Compound; Space group; Case; Method; Remark; Calculated bandgap energy [eV]
intermetallic Zr4MnRh3; P4/mmm, tetragonal; (110) surface plane, 11.4 Å film; HSE06; -; 0.0
calcium gold tin nitride Ca4AuSnN2; Amm2, orthorhombic; (110) surface plane, 4.3 Å film; HSE06; -; 0.0
ordered Mo0.75W0.25S2; Imm2, orthorhombic; -; HISS+SOC; -; 1.4
intermetallic BaMg2Ga6; Immm, orthorhombic; (100) surface plane, 6.5 Å film; HSE06; -; 0.0
intermetallic Y4Au3Zn; P4/mmm, tetragonal; -; HISS; -; 0.0
MnGeS4; C2/m, monoclinic; -; HSE06; doubtful; 0.2
Ir3Rh; I4/mmm; (100) surface, 5.7 Å film; HISS; -; 0.0
La8CuSn2; P-1; (010) surface, 12.9 Å film; r²SCAN; -; 0.0
Hg3Zn2SeTe4; Imm2; -; HISS; -; 0.9
La3Pt2Ge4; C2/m; (010) surface, 4.3 Å film; r²SCAN+D3(BJ)-ATM; -; 0.0
intermetallic PdCuZnAl; P4mm, tetragonal; (110) surface plane, 10.7 Å film; HSE06; -; 0.0
Sr2LaAg6; -; (10-10) film, about 14 Å thick ({11-20} on the underlying hexagonal axes), with Cu for the outermost Ag; HSE06; -; 0.0
intermetallic RhCoZnSn; F-43m, cubic; (110) surface plane, 6.4 Å film; HSE06; -; 0.0
intermetallic Ir5Pt; Cmmm, orthorhombic; (010) surface plane, 17.3 Å film; HSEsol; -; 0.0
intermetallic Sr2PdIn2Sn4; I4/mmm, tetragonal; (101) surface plane, 17.0 Å film; HSE06; -; 0.0
strontium cadmium arsenide Sr2CdAs2; Cmc2_1, orthorhombic; (100) surface plane, 4.4 Å film; HSE06; -; 0.8